intermediate in the aqueous oxidation of the Si-Si bond of Si(OH)₃-SiH₂SiH₃ (a cluster model of silicon) by H₂O₂, 3 further explicit waters, etchant at 1 mol/L, multistep oxidation; at this point: adduct
functional: ωB97M-V/SMD//B3LYP-D4
Si-Si WBO (bond to leaving group): 0.83
IAO charge on the central Si atom: 1.53 e
intrinsic atomic orbital (IAO) charge of the departing silicon: 0.10 e

second intermediate in the aqueous cleavage of the Si-Si bond of SiH3-SiH3 (a cluster model of silicon) by F⁻, 6 further explicit waters, etchant at 1 mol/L, associative path; at this point: with the bond broken and a new group on the center
functional: ωB97M-V/SMD//B3LYP-D4
Si-Si WBO (bond to leaving group): 0.06
IAO charge on the central Si atom: 1.03 e
intrinsic atomic orbital (IAO) charge of the departing silicon: -0.24 e
Wiberg bond index of the newly formed Si–F bond: 0.56

the second transition state in the aqueous oxidation of the Si-Si bond of Si(SiH3)F2-SiH3 (a cluster model of silicon) by HO2⁻, 6 further explicit waters, etchant at 1 mol/L, multistep oxidation; at this point: H transfer
functional: ωB97M-V/SMD//B3LYP-D4
Si-Si WBO (bond to leaving group): 0.89
IAO charge on the central Si atom: 1.18 e
intrinsic atomic orbital (IAO) charge of the departing silicon: 0.29 e

first-formed intermediate of Si-Si bond scission in SiF₃-SiH₃ (cluster model of silicon) by NH₂O⁻ in aqueous solution, 3 further explicit waters, etchant at 1 mol/L, associative path; at this point: adduct
functional: ωB97M-V/SMD//B3LYP-D4
Si-Si WBO (bond to leaving group): 0.89
IAO charge on the central Si atom: 1.63 e
intrinsic atomic orbital (IAO) charge of the departing silicon: 0.29 e
Wiberg bond index of the newly formed Si–N bond: 0.43